First-principles data

With HSE06, we obtain for F on N's site next to Sc on Ga's site in wurtzite GaN [P63mc] (net spin 1 μB at charge +1 and 0 μB at charge 0) (remark: one charge is never the lowest (negative U); it has rearranged away from the named sites; from an extrapolated curve; such barriers missed their lab check, and real ones can be far lower) a classical h⁺ capture barrier (CCD curve crossing, q_initial = 0) of 0.31 eV.